TiNbSe4 [P2/m, monoclinic]
functional: r²SCAN+rVV10
shear modulus μ: 20.2 GPa
Young's modulus: 51.7 GPa
lateral contraction ratio ν: 0.28
mass per unit volume: 5.58 g/cm³
bulk modulus (K): 33.0 GPa
A_U: 7.5